First-principles data

Calculations on the reaction Ru(dmpd)2* + O* → Ru(CH3C(CH)CHC(CH2)CH3)(dmpd)* + OH* on Ru(0001) (dmpd: 2,4-dimethylpentadienyl) with optB88-vdW//rev-vdW-DF2 (remark: this method puts whole depositions too far uphill) yield a reaction energy (each species adsorbed separately) of -2.36 eV. Calculations on the reaction Si-O + HCl → Si-Cl + H-O of one molecule with one Si-O bond in porous organosilicate glass (SiCOH) with two methyl groups to three Si (modelled as Si27C18O45H54) (at one 1.64 Å bond picked for a low transition state, with the attacked Si bonded to 3 O and 1 C, and the leaving O to 2 Si at an angle of 133° to the bond) with r2SCAN+rVV10 (remark: this method missed its lab check on reaction energies; the glass is a bond-switching model) yield a reaction energy (from the free gas and the empty glass, negative if favourable) of 0.04 eV. Calculations on the bond scission of adsorbed BBB that gives B2* and B* on iridium (211) with rev-vdW-DF2 (remark: not checked against measurements) yield a reaction energy (each species adsorbed separately) of -0.88 eV. With rev-vdW-DF2 on r2SCAN+rVV10 geometries, we obtain for the reaction Si-H + H2O → Si-OH + H2 of one molecule with one Si-H bond in hydrogenated amorphous silicon carbide (SiC:H) with 42% H (modelled as Si40C44H60) (at one 1.48 Å bond picked as typical, with the attacked Si bonded to H at 1.48, C at 1.87, C at 1.89 and C at 1.90 Å, and the leaving H to 1 Si) (remark: the same calculation in r2SCAN+rVV10 missed its lab check on reaction energies; the glass is a bond-switching model) a reaction energy (from the free gas and the empty glass, with the by-product removed to the gas, negative if favourable) of -0.65 eV. With r2SCAN+rVV10//rev-vdW-DF2, we obtain for dissociation of adsorbed AlBrI₂ into AlBrI* and I* on Al-terminated Al₃Ti(110) (remark: this method puts whole depositions too far uphill) a reaction energy (each species adsorbed separately) of -0.03 eV. With optB88-vdW//rev-vdW-DF2, we obtain for decomposition of surface-bound SiCl₂I₂ to SiCl₂I* and I* on Ru/Si-terminated CsCl-type RuSi (110) (remark: not checked against measurements) a reaction energy (each species adsorbed separately) of -1.77 eV. Calculations on the reaction HfCp(NMe2)3 → C11H22HfN3* + H* (by C-H scission; HfCp(NMe2)3 = (cyclopentadienyl)tris(dimethylamido)hafnium) at a full inhibitor layer of methanethiol (bound by MeSH → CH3S* + ½ H2; 6.1 per nm²), less one molecule per cell, on clean Cu(111) (surface cell area 1.48 nm²) with r2SCAN+rVV10 (remark: not checked against measurements; a product has no bond to the surface, and might desorb; the inhibitors move aside, over an unknown barrier) yield a reaction energy (from the separated reactants to the adsorbed products) of -0.05 eV. With rev-vdW-DF2, we obtain for SiHCH₃* dissociation into CH₃* and SiH* on W(110) (remark: not checked against measurements) a reaction energy (each species adsorbed separately) of -0.08 eV. Calculations on the reaction Al(CH3CH(CH2)CH3)(Me-amd)* → Al(CH3CH(CH2)CH3)* + Me-amd* on Al-terminated θ-CuAl2(001) (Me-amd: N,N'-dimethylacetamidinate) with rev-vdW-DF2 (remark: this method puts whole depositions too far uphill) yield a reaction energy (each species adsorbed separately) of 0.23 eV. With r2SCAN+rVV10//rev-vdW-DF2, we obtain for the reaction Mo(CH3NCH2)(N(CH3)2)3* → Mo(N(CH3)2)3* + CH3NCH2* on Mo/N-terminated β-Mo2N(001) (remark: this method puts whole depositions too far uphill) a reaction energy (each species adsorbed separately) of -1.45 eV. Calculations on the reaction OH* + PhCOOH → C7H5O2* + H2O (PhCOOH = benzoic acid) on amorphous HfO₂ with 6.7 OH per 100 Å² of surface (surface cell area 1.19 nm²) with ωB97M-V//r2SCAN+rVV10 (remark: not checked against measurements; one patch of a glass that a learned potential made) yield a reaction energy (from the separated reactants to the adsorbed products) of -1.67 eV and a reaction energy (from the separated reactants to the separated products, with the surface annealed) of -0.74 eV. Calculations on the reaction SnCl4 → SnCl3* + Cl* on clean p(2×2)-reconstructed Si(100) surface with asymmetric dimers (surface cell area 1.18 nm²) with optB88-vdW//r2SCAN+rVV10 (remark: not checked against measurements) yield a reaction energy (from the separated reactants to the adsorbed products) of -3.43 eV. Calculations on the reaction ScHCp2* + H* → ScCp2* + H2* on Al/Sc-terminated Al3Sc(111) with rev-vdW-DF2 (remark: this method puts whole depositions too far uphill) yield a reaction energy (each species adsorbed separately) of 0.54 eV. Calculations on CH₃N(C)CHC* dissociation into CH₃NC* and CHC* on Ni(111) with r2SCAN+rVV10//rev-vdW-DF2 (remark: not checked against measurements) yield a reaction energy (each species adsorbed separately) of -0.07 eV. With optB88-vdW//rev-vdW-DF2, we obtain for decomposition of adsorbed CH₂CH to adsorbed CH₂ and adsorbed CH on Al/Ir-terminated IrAl(110) (remark: not checked against measurements) a reaction energy (each species adsorbed separately) of 0.82 eV. Calculations on the reaction O-H* + Mo(PhEt)2 → O-Mo(PhEt)(PhEt·H)* (Mo(PhEt)2 = bis(ethylbenzene)molybdenum) on amorphous Ta₂O₅ with 4.7 OH per 100 Å² of surface (surface cell area 1.27 nm²) with optB88-vdW//r2SCAN+rVV10 (remark: not checked against measurements; one patch of a glass that a learned potential made; the path runs on past a lower product; the slab has a lower form) yield a reaction energy (from the separated reactants to the adsorbed products) of -1.13 eV. With rev-vdW-DF2//r2SCAN+rVV10, we obtain for the reaction N-H* + Ru(EtCp)(dmpd) → N-Ru(dmpd)* + EtCpH (Ru(EtCp)(dmpd) = (2,4-dimethylpentadienyl)(ethylcyclopentadienyl)ruthenium) at a full inhibitor layer of acetic acid (bound by AcOH + NH2* → C2H3O2* + NH3; 4.3 per nm²) on a-Si₃N₄ with 4.3 NH₂/nm² and 4.3 NH/nm² (surface cell area 1.16 nm²) (remark: not checked against measurements; its edge-sharing tetrahedra may be unusually reactive; one patch of a glass that a learned potential made; the slab has a lower form) a reaction energy (from the separated reactants to the separated products) of 2.30 eV. With HSE06-D3(BJ)//r2SCAN+rVV10, we obtain for the reaction AsH3(g) → AsH2* + H* (dissociative adsorption; AsH2 goes to the Si atom and H to the P atom) at the two atoms of one dimer (bare Si and bare P) on bare silicon (001) wafer surface, 2×1 reconstructed (2.36 nm² supercell) (remark: not checked against measurements; its electronic state is in doubt) a reaction energy (from the separated reactants to the product) of -1.74 eV. Calculations on the reaction Ni(Cp)* → Ni(cyclo[CCHCHCHCH])* + H* on Ni-terminated δ-Ni2Si(100) (axes b < a < c) with rev-vdW-DF2 (remark: this method puts whole depositions too far uphill) yield a reaction energy (each species adsorbed separately) of 0.58 eV. Calculations on the reaction CH3C(CH2)N* + O* → CH3C(CH)N* + OH* on Mo(111) with RPBE//rev-vdW-DF2 (remark: not checked against measurements) yield a reaction energy (each species adsorbed separately) of -0.22 eV. With RPBE//rev-vdW-DF2, we obtain for the surface reaction Si₃H₈(ads) + Br(ads) → SiH₃SiH₂SiH₂(ads) + HBr(ads) on Si-terminated TiSi(210) (lattice parameters b < c < a) (remark: not checked against measurements; an adsorbate has partly split) a reaction energy (each species adsorbed separately) of 0.92 eV. Calculations on the reaction O-Hf(NEt2)3* → O-Hf(NEt2)(NEtCHMe)* + HNEt2 (hydrogen transfer between ligands; following O-H* + Hf(NEt2)4 → O-Hf(NEt2)3* + HNEt2; the grafted Hf is bonded to one O and one OH of the surface) on SiO₂(101) surface (α-cristobalite) bearing 4.9 OH/nm² as single silanols (1.63 nm² supercell) with rev-vdW-DF2//r2SCAN+rVV10 (remark: not checked against measurements) yield a reaction energy (to the separated products, at the best site found) of 2.22 eV. Calculations on decomposition of adsorbed SiH₂CH₃ to adsorbed CH₃ and adsorbed SiH₂ on Ni/Si-terminated NiSi(111) with r2SCAN+rVV10//rev-vdW-DF2 (remark: not checked against measurements) yield a reaction energy (each species adsorbed separately) of -0.56 eV. Calculations on the reaction Ti(C6H6)2* → Ti(C6H6)* + C6H6* on Si-terminated C54-TiSi2(111) with optB88-vdW//rev-vdW-DF2 (remark: this method puts whole depositions too far uphill) yield a reaction energy (each species adsorbed separately) of -1.55 eV.